At the HSE06 level, an O vacancy with added H near the interface of SiO2 on the polar faces of 4H-SiC (5.0 Å into the amorphous SiO2 from interface 1, the Si face, (0001), of 4H-SiC against SiO2) (remark: one site in one model; not checked against measurements) shows a binding energy (positive if bound) relative to interstitial H 4.1 Å into the amorphous SiO2 (Fermi level at the VBM of 4H-SiC) of 0.82 eV, a binding energy (positive if bound) relative to interstitial H 4.1 Å into the amorphous SiO2 (Fermi level at mid-gap of 4H-SiC) of 0.82 eV and a binding energy (positive if bound) relative to interstitial H 4.1 Å into the amorphous SiO2 (Fermi level at the CBM of 4H-SiC) of 0.71 eV.